compound & space group & method & remark & mixing energy relative to YbCo2 and LuCo2 in the Fd-3m structure [meV per atom] \\
\hline
YbLu3Co8 & P-4m2 & optB88-vdW & doubtful: it includes the strain energy of another functional's geometry & -14.35 \\